Calculated properties

Q: What does r2SCAN-D4/SMD//B3LYP-D4 give for the oxidation of the Si–Ge bond in the SiGe cluster model SiH(SiH3)2-GeH3 by HO2⁻ in water (3 additional explicit water molecules, 1 M etchant, stepwise oxidation) (remark: this method missed its lab check; ωB97M-V's barriers for Ge and SiGe are far above those from measured etch rates)?
A: The largest free energy barrier at 25 °C measured from the reactants or any preceding minimum is 35.3 kJ/mol and the log10 of the Eyring rate constant per bond (s⁻¹) at 25 °C and 1 M etchant is 6.6.

Q: What does LC-ωPBE-D3(BJ)/SMD//B3LYP-D4 give for the aqueous cleavage of the Si-N bond of Si(NH2)2F-NHSiH3 (a cluster model of silicon nitride) by H2O2 (keeping its O-O bond) (3 further explicit waters, etchant at 1 mol/L, associative path) (remark: this method missed its lab check; probably overstates the barrier, as another protonated group would leave first; ωB97M-V's Si-N barriers are far below those from measured etch rates)?
A: The largest free energy barrier at 25 °C measured from the reactants or any preceding minimum is 52.3 kJ/mol and the log10 of the Eyring rate constant per bond (s⁻¹) at 25 °C and 1 M etchant is 3.6.

Task: estimate the r2SCAN-D4/SMD//B3LYP-D4 result for Si–Ge bond oxidation in SiH2(OH)-GeH3 (SiGe cluster model) by aqueous H2O2 (3 additional explicit water molecules, 1 M etchant, stepwise oxidation) (remark: this method missed its lab check; ωB97M-V's barriers for Ge and SiGe are far above those from measured etch rates).
Answer: largest free energy barrier at 25 °C measured from the reactants or any preceding minimum 65.3 kJ/mol and log10 of the Eyring rate constant per bond (s⁻¹) at 25 °C and 1 M etchant 1.4

Q: What does r2SCAN-D4/SMD//B3LYP-D4 give for the aqueous cleavage of the Si-O bond of SiF2-O in the ring SiF2O(SiH2O) (a cluster model of strained SiO2) by F⁻ (3 further explicit waters, etchant at 1 mol/L, an alternative to the lowest path found, associative path) (remark: this method missed its lab check; rough, as a constrained structure stands in for a saddle)?
A: The largest free energy barrier at 25 °C measured from the reactants or any preceding minimum is 41.3 kJ/mol.

Q: What does PBE0-D3(BJ)/SMD//B3LYP-D4 give for the Si–Si cleavage step involving two HF molecules in aqueous silicon etching (cluster model Si(OH)3-SiH3) (associative mechanism, 3 additional explicit waters, preformed etchant complex at 1 mol/L) (remark: this method missed its lab check)?
A: The largest free energy barrier at 25 °C measured from the reactants or any preceding minimum is 81.7 kJ/mol and the base-10 logarithm of the per-bond Eyring rate in s⁻¹ at 25 °C and a pre-associated etchant concentration of 1 mol L⁻¹ is -1.5.

Q: What does ωB97M-V/SMD//B3LYP-D4 give for the aqueous cleavage of the Si-O bond of Si(OSiH3)F2-OSiH3 (a cluster model of SiO2) by H2O2 (keeping its O-O bond) (3 further explicit waters, etchant at 1 mol/L, associative path) (remark: this method missed its lab check)?
A: The largest free energy barrier at 25 °C measured from the reactants or any preceding minimum is 72.7 kJ/mol, the log10 of the Eyring rate constant per bond (s⁻¹) at 25 °C and 1 M etchant is 0.0 and the log k2 (Eyring, per bond, k2 in M⁻¹ s⁻¹, 25 °C, infinite dilution) is 0.0.

Q: What does ωB97M-V/SMD//B3LYP-D4 give for the cleavage of the Si–O bond by HF in water for the SiF3-OGe(OH)3 cluster model of oxidized SiGe (3 additional explicit H₂O, etchant at 1 mol L⁻¹, associative reaction path) (remark: this method missed its lab check)?
A: The largest free energy barrier at 25 °C measured from the reactants or any preceding minimum is 32.6 kJ/mol, the log10 of the Eyring rate constant per bond (s⁻¹) at 25 °C and 1 M etchant is 7.1 and the log k2 (Eyring, per bond, k2 in M⁻¹ s⁻¹, 25 °C, infinite dilution) is 7.1.

Task: estimate the ωB97M-V/C-PCM//B3LYP-D4 result for the aqueous cleavage of the Hf-O bond of Hf(OH)3-OHf(OH)3 (a cluster model of HfO2) by F⁻ (3 further explicit waters, etchant at 1 mol/L, a path on which the metal first binds the new group) (remark: this method missed its lab check; the metal has fewer neighbors than in many solids, so may react far more easily than its film; the metal may hold too few waters; ωB97M-V's barriers on metals are below measured ones; forms with a further bridge, which can be much lower, were left out).
Answer: largest free energy barrier at 25 °C measured from the reactants or any preceding minimum 71.4 kJ/mol and log10 of the Eyring rate constant per bond (s⁻¹) at 25 °C and 1 M etchant 0.3

Q: What does LC-ωPBE-D3(BJ)/SMD//B3LYP-D4 give for the aqueous cleavage of the Si-O bond of Si(OSiH3)3-OSiH3 (a cluster model of SiO2) by H3PO4 (3 further explicit waters, etchant at 1 mol/L, an alternative to the lowest path found, associative path) (remark: this method missed its lab check)?
A: The largest free energy barrier at 25 °C measured from the reactants or any preceding minimum is 76.6 kJ/mol.

Q: What does ωB97M-V/C-PCM//B3LYP-D4 give for the aqueous reaction of water with the SiGe model cluster SiH2F-GeH3 that breaks the Si–Ge bond (+3 explicit H2O, pure H2O, associative) (remark: this method missed its lab check; ωB97M-V's barriers for Ge and SiGe are far above those from measured etch rates)?
A: The largest free energy barrier at 25 °C measured from the reactants or any preceding minimum is 79.3 kJ/mol and the log10 of the per-bond transition state theory rate in s⁻¹ at 25 °C in pure H2O is -1.1.

Task: estimate the LC-ωPBE-D3(BJ)/SMD//B3LYP-D4 result for the aqueous cleavage of the Ga-N bond of Ga(OH)2(H2O)-NH2 (a cluster model of GaN) by HCl (3 further explicit waters, etchant at 1 mol/L, its parts already together, a path on which the metal first binds the new group) (remark: this method missed its lab check; the metal has fewer neighbors than in many solids, so may react far more easily than its film; the metal may hold too few waters; ωB97M-V's barriers on metals are below measured ones).
Answer: largest free energy barrier at 25 °C measured from the reactants or any preceding minimum 43.6 kJ/mol and base-10 logarithm of the per-bond Eyring rate in s⁻¹ at 25 °C and a pre-associated etchant concentration of 1 mol L⁻¹ 5.2

Q: What does ωB97M-V/SMD//B3LYP-D4 give for Ge–H bond oxidation in GeH(GeH3)2-H (germanium cluster model) by aqueous H2SO5 (3 extra waters included explicitly, relative to the preassociated etchant at 1 M, single-step oxidation path) (remark: this method missed its lab check; B3LYP-D4 and ωB97M-V disagree, so the saddle may be misplaced; probably too high, as this functional overestimates saddles with a long O-O bond; ωB97M-V's barriers for Ge and SiGe are far above those from measured etch rates)?
A: The largest free energy barrier at 25 °C measured from the reactants or any preceding minimum is 123.0 kJ/mol and the base-10 logarithm of the per-bond Eyring rate in s⁻¹ at 25 °C and a pre-associated etchant concentration of 1 mol L⁻¹ is -8.8.